W2CoPt5 (Amm2)
functional: DFT (r2SCAN)
remark: doubtful: a missing or small moment may come from starting with too little spin, or none
E_f: -0.14 eV per atom

RuRh3 (100) surface (I4/mmm), 7.5 Å film
functional: DFT (PBEsol)
work function φ: 5.22 eV